Formula, Space group, Case, Functional, Result
PdRh2Se4, Fd-3m, "Ru substituting for Rh, 12.5% Ru", HSE, DOS within ~0.4 eV of E_F 0.404 states/eV per atom
SmCo₂Ge₂, I4/mmm, -, GGA-PBEsol, average volume per atom 15.9 Å3/atom